Computed values

crystal & case & method & remark & result \\
\hline
a-InZnO (In:Zn = 1:3) & metal with the most spin at interstitial H (charge 0; with a neutral H atom or a hole on O) & DFT (r2SCAN) & a learned potential made the glass; the isotropic part lacks core polarization; such forms are almost never the stable ones; some sites aren't minima in HSE06; most sites ionize in HSE06 & isotropic ⁶⁷Zn hyperfine coupling (mean over 11 sites where that is Zn) -33.0 MHz; isotropic ⁶⁷Zn hyperfine coupling (lowest of 11 sites where that is Zn) -64.0 MHz; isotropic ⁶⁷Zn hyperfine coupling (highest of 11 sites where that is Zn) 33.0 MHz; scatter (1σ) of the isotropic ⁶⁷Zn hyperfine coupling (over 11 sites where that is Zn) 27 MHz \\
amorphous InGaZnO4 of low density (5.53 g/cm³) & Zn atom (neighbours O at 1.90, 1.94, 2.03 and 2.09 Å; nearest metal In at 2.92 Å; 4.38 Å from the defect) at an O vacancy holding one H (charge 0; as H on metal; the missing O was bonded to 2 In, 1 Ga and 1 Zn; nearest metals Zn at 1.6 Å, In at 2.1 Å, In at 2.7 Å, Ga at 3.2 Å and Zn at 3.5 Å) & DFT (r2SCAN) & not checked against measurements; a learned potential made the glass; the isotropic part lacks core polarization; this form is never the stable one in HSE06 & isotropic ⁶⁷Zn hyperfine coupling 6.8 MHz; principal ⁶⁷Zn hyperfine value (smallest in size) 6.3 MHz; principal ⁶⁷Zn hyperfine value (middle in size) 6.3 MHz; principal ⁶⁷Zn hyperfine value (largest in size) 7.8 MHz \\
a-GaZnO (Ga:Zn = 1:2) & Zn atom (neighbours O at 1.92, 1.93, 1.98 and 2.16 Å; nearest metal Ga at 2.86 Å; 5.1 Å from the defect) at an O vacancy (charge +1; the missing O was bonded to 1 Ga and 3 Zn; nearest metals Ga at 1.6 Å, Zn at 2.3 Å, Zn at 2.4 Å, Zn at 2.5 Å and Ga at 3.5 Å) & DFT (r2SCAN) & not checked against measurements; a learned potential made the glass; the isotropic part lacks core polarization; this form is never the stable one in HSE06 & isotropic ⁶⁷Zn hyperfine coupling 9.9 MHz; principal ⁶⁷Zn hyperfine value (smallest in size) 8.8 MHz; principal ⁶⁷Zn hyperfine value (middle in size) 9.5 MHz; principal ⁶⁷Zn hyperfine value (largest in size) 11.4 MHz \\
amorphous Ga-Zn oxide (Ga:Zn = 1:1) & Zn atom (neighbours O at 2.03, 2.03, 2.03 and 2.18 Å; H at 1.81 Å; nearest metal Ga at 3.03 Å; 1.81 Å from the defect) at interstitial H (charge 0; as H on metal; nearest metals Zn at 1.7 Å, Zn at 1.8 Å, Ga at 3.2 Å, Ga at 3.3 Å and Ga at 3.3 Å) & LAK on r²SCAN geometries & a learned potential made the glass; the structure isn't a minimum in HSE06; the isotropic part lacks core polarization; this form is never the stable one in HSE06 & isotropic ⁶⁷Zn hyperfine coupling 4.7 MHz; principal ⁶⁷Zn hyperfine value (smallest in size) -0.1 MHz; principal ⁶⁷Zn hyperfine value (middle in size) -5.1 MHz; principal ⁶⁷Zn hyperfine value (largest in size) 19.3 MHz \\